Simulation summary

α-quartz silicon(IV) oxide (No. 154), Ga_Si, net spin 2 μB at charge +1 and 1 μB at charge 0, in a metastable form at charge 0 by DD-r2SCAN (remark: such values missed their lab check) → vertical emission energy if radiative (electron capture at charge +1) 7.02 eV, vertical photoionization energy (electron release from charge 0) 10.22 eV, vertical emission energy if radiative (hole capture at charge 0) 0.36 eV, vertical photoionization energy (hole release from charge +1) 3.56 eV